crystal	symmetry	case	functional	remark	result
RbAuS2O8	P-1, No. 2	neutral hydrogen interstitial defect (H_i), cell size N_atoms = 36	DFT-PBEsol	-	net spin magnetization integrated over the cell 1 Bohr magnetons; max. atomic spin moment m_s 0.472 Bohr magnetons
InAl3P2Sb2	P3m1, No. 156	neutral aluminum-site vacancy (VAl) (next to 4 Sb), cell size N_atoms = 32	DFT-PBEsol	doubtful: the moment doesn't fit the electron count, so bands are partly filled on this k-mesh	net spin magnetization integrated over the cell 0.597 Bohr magnetons; max. atomic spin moment m_s 0.042 Bohr magnetons
BaSr2Sc2O6	I4/mmm	Bi substituting for Sr, 1 in 6	optPBE-vdW	doubtful	net spin magnetization integrated over the cell 0.124 Bohr magnetons; max. atomic spin moment m_s 0.007 Bohr magnetons
InGa3P2As2	R3m, No. 160	tin substitutional on arsenic (SnAs) (site 1 of 4), substitution level 1/12	DFT-HSE06	doubtful: the k-mesh, or the interpolation on it, may be too coarse	net spin magnetization integrated over the cell 0.000 Bohr magnetons; max. atomic spin moment m_s 0.000 Bohr magnetons
InGa3Al4Se8 (indium gallium aluminum selenide)	P3m1, No. 156	iron substitutional on gallium (FeGa) (site 3 of 3), substitution level 1/9	r2SCAN+rVV10	-	net spin magnetization integrated over the cell 3 Bohr magnetons; max. atomic spin moment m_s 3.075 Bohr magnetons
SnAl4O7 (tin aluminum oxide)	Pmn21, No. 31	bismuth substitutional on tin (BiSn), substitution level 1/4	vdW-DF-cx	-	net spin magnetization integrated over the cell 1 Bohr magnetons
ZnIn2MnO6 (zinc indium manganese oxide)	R3, No. 146	lead substitutional on indium (PbIn) (site 1 of 2), substitution level 1/8	AK13	-	net spin magnetization integrated over the cell 11 Bohr magnetons; max. atomic spin moment m_s 2.988 Bohr magnetons
Mg3Cd3Se4Te2	P1	neutral Cd vacancy (site 2 of 3), 24-atom cell	DFT-r2SCAN	doubtful: the moment doesn't fit the electron count, so bands are partly filled on this k-mesh	net spin magnetization integrated over the cell 1.65 Bohr magnetons; max. atomic spin moment m_s 0.232 Bohr magnetons
In2Al4As5Sb	P3m1, No. 156	tin substitutional on aluminum (SnAl) (site 2 of 4), substitution level 1/16	TASK	doubtful: the moment doesn't fit the electron count, so bands are partly filled on this k-mesh	net spin magnetization integrated over the cell 0.709 Bohr magnetons; max. atomic spin moment m_s 0.132 Bohr magnetons
V3CrSnTe8	R3m	neutral Te vacancy (next to 1 Cr, 1 Sn and 2 V), 26-atom cell	DFT-HSE06	-	net spin magnetization integrated over the cell 18 Bohr magnetons; max. atomic spin moment m_s 3.565 Bohr magnetons
BaBPO5	P3121	F substituting for O (next to 1 B and 1 P), 1 in 15	DFT-PBEsol	-	net spin magnetization integrated over the cell 1 Bohr magnetons; max. atomic spin moment m_s 0.137 Bohr magnetons
chalcopyrite AgAlSe2	I-42d	Pd substituting for Ag, 1 in 10	DFT-r2SCAN	-	net spin magnetization integrated over the cell 1 Bohr magnetons; max. atomic spin moment m_s 0.574 Bohr magnetons
cubic AlAs	-	lead substitutional on aluminum (PbAl), substitution level 1/27	PBEsol+SOC	doubtful	net spin magnetization integrated over the cell 0.237 Bohr magnetons; max. atomic spin moment m_s 0.028 Bohr magnetons
Rb2VF4	I4/mmm	neutral F vacancy (next to 1 V), 28-atom cell	r2SCAN+rVV10	-	net spin magnetization integrated over the cell 1 Bohr magnetons; max. atomic spin moment m_s 2.492 Bohr magnetons
LaAuO3	P21/m	neutral Cu interstitial, 30-atom cell	r2SCAN+D4	-	net spin magnetization integrated over the cell 1 Bohr magnetons; max. atomic spin moment m_s 0.429 Bohr magnetons
InAl2P3 (indium aluminum phosphide)	R3, No. 146	lead substitutional on aluminum (PbAl) (site 1 of 2), substitution level 1/16	DFT (LDA)	doubtful	net spin magnetization integrated over the cell 0.247 Bohr magnetons; max. atomic spin moment m_s 0.064 Bohr magnetons